Simulation summary

## SnVS₄ (space group R3m)
rVV10 results
magnetic moment: 0.17 μB per atom

## MnRuNiAl (space group F-43m), +0.75% uniaxial strain along [001]
SCAN+rVV10 results
magnetic moment: 1.01 μB per atom

## Sc₃InAl₂N₆ (space group P3̄m1), on the lattice of Sc3GaAl2N6
HSE06 results
calculated band gap: 2.25 eV

## MoRh₂Zn (space group P4/mmm)
HSE06 results
elastic Debye temperature: 451.5 K

## Cs2KRbS2 (space group P-4m2)
HSE06 results
volume: 41.4 Å³ per atom

## Mg₂YLu₂In (space group P3m1)
MACE-MPA-0 (machine-learned potential) results
shear modulus (Hill average): 26.33 GPa
Young's modulus (Hill average): 67.46 GPa
highest zone-centre vibration of the computed cell: 208.4 cm⁻¹
energy of mixing from Mg2Y3In and Mg2Lu3In in the P-3m1 structure: 0.765 meV/atom
Poisson's ratio (Hill average): 0.281
longitudinal speed of sound in a polycrystal: 3.672 km/s

## Nb₂Ga (space group I4/mmm)
MS-PBEl results
volume: 17.0 Å³ per atom

## ordered Mg₀.₇₅Zn₀.₂₅O (space group P6̄m2)
r2SCANh results
calculated band gap: 3.89 eV

## Tl2CdZnF6 (space group P4/mmm), +1.2% biaxial strain in the (001) plane
SevenNet-0 (machine-learned potential) results
energy relative to the unstrained cell: 1.512 meV/atom
mean in-plane stress, positive in tension: 1.190 GPa

## ordered Rb₀.₅K₀.₅SbF₄ (space group C2)
r2SCAN results
remark: doubtful: two programs disagree under PBEsol
lattice constant b: 4.674 Å
lattice constant c: 7.814 Å

## Sn₂AlTaO₆ (space group R3̄)
HSE06 results
remark: without LO-TO splitting
highest zone-center phonon: 847 cm⁻¹

## Au₂Cd₃ (space group P3̄m1)
optB88-vdW results
remark: without LO-TO splitting
highest zone-center phonon: 157 cm⁻¹

## VAu₄ (space group I4/mmm), +3% biaxial strain in the (001) plane, other dimensions held
LDA results
density of states within about 0.2 eV of the Fermi level: 0.670 states/eV per atom
energy relative to the unstrained cell: 33.23 meV/atom
mean in-plane stress, positive in tension: 10.58 GPa

## Mg3Zn2O5 (space group R-3m), at 4 GPa
PET-OMAD-S (machine-learned potential) results
volume: 9.3 Å³ per atom

## ZnHfF₆ (space group R3̄)
PET-MAD-S 1.6 (machine-learned potential) results
formation energy: -3.53 eV per atom

## KRb₄CuO₂Se (space group P4/mmm)
r2SCAN results
volume: 30.6 Å³ per atom

## InPSSe₃ (space group P1)
r2SCAN results
formation energy: -0.40 eV per atom

## PdNiO₂ (space group R3̄m), -1% biaxial strain in the (0001) plane
r2SCAN-L results
calculated band gap: 0.00 eV

## Zr3S5Te (space group P3m1), +1.5% uniaxial strain along [11-20]
r2SCAN+D3(BJ) results
density of states within about 0.2 eV of the Fermi level: 0.195 states/eV per atom
energy relative to the unstrained cell: 1.950 meV/atom
uniaxial stress, positive in tension: 1.733 GPa

## In₄BiSb₃ (space group P4̄3m), +2.4% uniaxial strain along [001], other dimensions held
MACE-MPA-0 (machine-learned potential) results
remark: without LO-TO splitting
highest zone-center phonon: 163 cm⁻¹

## CuIn4AlSe8 (space group P-42m)
r2SCAN results
volume: 27.5 Å³ per atom

## ZrRh₂Ag (space group P4/mmm)
PBEsol results
lowest optical phonon at the zone centre (negative if imaginary): 126.3 cm⁻¹

## BeCd₂SeTe₂ (space group P3m1)
PBEsol results
elastic constant C13: 34.39 GPa
elastic constant C33: 97.94 GPa
elastic constant C44: 14.19 GPa
Poisson's ratio (Hill average): 0.379
longitudinal speed of sound in a polycrystal: 3.347 km/s
transverse speed of sound in a polycrystal: 1.476 km/s

## HfAlSi (space group P6̄2m)
SG4 results
density of states within about 0.2 eV of the Fermi level: 0.617 states/eV per atom